Calculated properties

Sc4GaN5 in R-3m / r2SCAN meta-GGA / harmonic average of the effective mass of holes over crystal directions 0.655 m_0
ScGa5N6 in P3m1 / GGA-PBEsol / harmonic average of the effective mass of holes over crystal directions 0.555 m_0 / Hill shear modulus 78.96 GPa / Young's modulus (Voigt–Reuss–Hill average) 206.3 GPa / elastic constant C11 311.9 GPa / elastic constant C12 119.5 GPa
Mg2CdZnO4 in P-42m / r²SCAN+D3(BJ)-ATM / harmonic average of the effective mass of holes over crystal directions 0.883 m_0
Be3Hg2ZnTe6 in P3m1 / MS0 / harmonic average of the effective mass of holes over crystal directions 0.207 m_0
RbPbIrH6 in F-43m / TASK (remark: doubtful) / harmonic average of the effective mass of holes over crystal directions 3.208 m_0
GeHfO3 in P21/m / GGA-PBEsol (remark: doubtful) / harmonic average of the effective mass of holes over crystal directions 1.405 m_0
Li2CdCl2Br2 in Cmmm / MS1 (remark: doubtful) / harmonic average of the effective mass of holes over crystal directions 0.842 m_0
MoWS6 in P4cc / TM / harmonic average of the effective mass of holes over crystal directions 5.382 m_0
AgCuHgSiS4 in I-4 / GGA-PBEsol / harmonic average of the effective mass of holes over crystal directions 0.289 m_0 / Hill shear modulus 23.19 GPa / Young's modulus (Voigt–Reuss–Hill average) 63.20 GPa / elastic constant C11 99.06 GPa / elastic constant C12 68.82 GPa
CsAg2RhCl6 in R-3 / vdW-DF3-opt2 (remark: doubtful) / harmonic average of the effective mass of holes over crystal directions 2.248 m_0
SrGaAlS4 in P4/nbm / r2SCAN meta-GGA / harmonic average of the effective mass of holes over crystal directions 0.905 m_0
Ti2N2O in Cmc21 / LDA+U (remark: doubtful) / harmonic average of the effective mass of holes over crystal directions 2.007 m_0
BeZn3S4 in I-42m / DFT-LDA / harmonic average of the effective mass of holes over crystal directions 0.409 m_0
Al3PO7 in R3m / GGA-PBEsol / harmonic average of the effective mass of holes over crystal directions 2.776 m_0 / Hill shear modulus 88.10 GPa / Young's modulus (Voigt–Reuss–Hill average) 226.8 GPa / elastic constant C11 285.0 GPa / elastic constant C12 114.1 GPa
Si2TeS3 in Cm / r²SCAN+D3(BJ) (remark: doubtful) / harmonic average of the effective mass of holes over crystal directions 1.844 m_0
Al3NP2 in Imm2 / r2SCAN meta-GGA / harmonic average of the effective mass of holes over crystal directions 0.496 m_0 / Hill shear modulus 66.49 GPa / Young's modulus (Voigt–Reuss–Hill average) 167.1 GPa / Poisson's ratio (Hill) 0.257 / Vickers hardness (empirical model) 10.04 GPa
Sr2HgO2Br2 in C2/m / DFT-LDA (remark: doubtful) / harmonic average of the effective mass of holes over crystal directions 2.414 m_0
Li3Ag2AuF6 in C2/m / r2SCAN meta-GGA (remark: doubtful) / harmonic average of the effective mass of holes over crystal directions 0.933 m_0
Sc3In3Al2N8 in P2/m / r2SCAN meta-GGA (remark: doubtful) / harmonic average of the effective mass of holes over crystal directions 0.610 m_0
gallium orthovanadate in I-4 / GGA-PBEsol (remark: doubtful) / harmonic average of the effective mass of holes over crystal directions 4.459 m_0 / Poisson's ratio (Hill) 0.135
In2AlGaB2N6 in P1 / GGA-PBEsol / harmonic average of the effective mass of holes over crystal directions 1.769 m_0 / Hill shear modulus 76.66 GPa / Young's modulus (Voigt–Reuss–Hill average) 198.9 GPa / Poisson's ratio (Hill) 0.298 / longitudinal acoustic velocity (polycrystalline average) 7.029 km s⁻¹
MgSnAsSb in R3m / r2SCAN meta-GGA / harmonic average of the effective mass of holes over crystal directions 0.137 m_0
Zr2Pt2AlSb in I-42d / r²SCAN+rVV10 (remark: doubtful) / harmonic average of the effective mass of holes over crystal directions 1.126 m_0
CaBiSbTiO6 in R3 / r²SCAN+D3(BJ)-ATM / harmonic average of the effective mass of holes over crystal directions 4.425 m_0 / ω_max(Γ) of the simulation cell 680.7 cm^-1